* cubic Mo$_6$Fe$_6$C [Fd-3m, no. 227]: DFT-r2SCAN field gradient Vzz (Mo) 5.13 ×10²¹ V/m², field gradient's asymmetry (Mo) 0.23, quadrupole coupling size (Mo) 2.73 MHz, highest NQR line (Mo) 0.810 MHz, field gradient Vzz (C) 0.00 ×10²¹ V/m²
* SmAg2Ge2 [I4/mmm]: DFT-r2SCAN field gradient Vzz (Ag) -3.26 ×10²¹ V/m², field gradient's asymmetry (Ag) 0.00, field gradient Vzz (Ge) 5.01 ×10²¹ V/m², field gradient's asymmetry (Ge) 0.00, quadrupole coupling size (Ge) 23.7 MHz, highest NQR line (Ge) 3.95 MHz
* Mn3Ni4Ga [I4/mmm]: DFT-r2SCAN field gradient Vzz (Ni) -2.64 ×10²¹ V/m², field gradient's asymmetry (Ni) 0.47, quadrupole coupling size (Ni) 10.4 MHz, highest NQR line (Ni) 5.37 MHz, field gradient Vzz (Ga) 1.12 ×10²¹ V/m², field gradient's asymmetry (Ga) 0.00
* tetragonal Ba$_2$Ag$_3$SnBi$_4$ [P-4m2, no. 115]: r2SCAN+rVV10 field gradient Vzz (Ba) 0.47 ×10²¹ V/m², field gradient's asymmetry (Ba) 0.68, quadrupole coupling size (Ba) 2.68 MHz, highest NQR line (Ba) 1.44 MHz, field gradient Vzz (Sn) -19.0 ×10²¹ V/m², field gradient's asymmetry (Sn) 0.00
* Ba8Pd2Pt [C2/m]: DFT-r2SCAN field gradient Vzz (Pd) -3.93 ×10²¹ V/m², field gradient's asymmetry (Pd) 0.62, quadrupole coupling size (Pd) 62.6 MHz, highest NQR line (Pd) 17.7 MHz
* tetragonal MnPd$_6$Ag [P4/mmm, no. 123]: DFT-r2SCAN field gradient Vzz (Mn) -0.46 ×10²¹ V/m², field gradient's asymmetry (Mn) 0.00, quadrupole coupling size (Mn) 3.69 MHz, highest NQR line (Mn) 1.11 MHz, field gradient Vzz (Ag) 0.57 ×10²¹ V/m², field gradient's asymmetry (Ag) 0.00
* orthorhombic CuScSnS$_3$ [Cmcm, no. 63]: DFT-r2SCAN field gradient Vzz (Cu) 1.44 ×10²¹ V/m², field gradient's asymmetry (Cu) 0.77, quadrupole coupling size (Cu) 7.68 MHz, highest NQR line (Cu) 4.20 MHz, field gradient Vzz (Sc) 0.91 ×10²¹ V/m², field gradient's asymmetry (Sc) 0.16
* La2In3Sn3 [Pmmm]: DFT-r2SCAN field gradient Vzz (La) 0.90 ×10²¹ V/m², field gradient's asymmetry (La) 0.52, quadrupole coupling size (La) 4.50 MHz, highest NQR line (La) 0.937 MHz